Calculated properties

According to MACE-MPA-0 (machine-learned potential), Sr2Mg2SiGe (Pmc21) (remark: without LO-TO splitting) has a maximum zone-center phonon frequency (no LO-TO splitting) of 247 1/cm. At the r2SCAN level, Na2SnBrI3 (I4mm) (at p = 3 GPa) shows an atomic volume of 37.0 A^3/atom. According to r2SCAN, reidite (zirconium orthosilicate) (ε_biax = +0.75% in the (110) plane) has a calculated direct gap Eg,dir of 4.769 eV. In the lab, Gd2O3 (C-type cubic, Ia-3) shows a bulk modulus of 188 GPa (B0' fixed at 4). At the HSE06 level, gadolinia (Gd2O3) (P63/mmc) shows an incompressibility of 136 GPa. According to optB86b-vdW, the indium magnesium titanium chloride InMgTiCl6 (P312) (same cell size and shape as InCdTiCl6) (remark: doubtful: so small a gap may close between the k-points) has a calculated E_gap of 0.02 eV. At the LDA level, the barium strontium aluminum arsenide Ba2SrAl2As4 (C2/m) (remark: doubtful: the gap is so narrow that the bands may be crossed or inverted) shows a calculated direct gap Eg,dir of 0.143 eV. At the r2SCAN level, SrZrTeO6 (P312) (at p = 9 GPa) shows an onset energy of strong light absorption (abs. coeff. 10/μm) of 4.855 eV, a reflectivity R(λ = 589 nm) of 10.29 %, a real refractive index (589 nm) of 1.945, an extinction coefficient at 589 nm of 0.000, a real refractive index (193 nm) of 2.203 and an extinction coefficient at 193 nm of 0.501. According to HSE12s, the zirconium tungsten carbide Zr2WC2 (P4/mbm) (remark: without LO-TO splitting) has a maximum zone-center phonon frequency (no LO-TO splitting) of 577 1/cm. According to CAM-B3LYP, Ag2MnSeO6 (R3) (up-up-down spin configuration) has a maximum site-projected spin moment of 2.888 Bohr magnetons and an energy relative to the ferromagnetically initialized state of 0.320 meV per Mn atom. According to rev-vdW-DF2, the hafnium zirconium titanium telluride HfZrTiTe6 (Cm) ([010] axis strained uniaxially by -1%) has a DOS near EF (about ±0.2 eV) of 0.368 states/eV per atom, an energy relative to the unstrained structure of 0.678 meV atom⁻¹ and a σ (uniaxial, tension positive) of -0.688 GPa. According to BEEF-vdW, LaCuO3 (R-3c) has a DOS near EF (about ±0.2 eV) of 0.302 states/eV per atom. At the PBEsol level, MgCdS2 (P4/mmm) (on the lattice of MgCdSe2) shows an incompressibility of 42 GPa.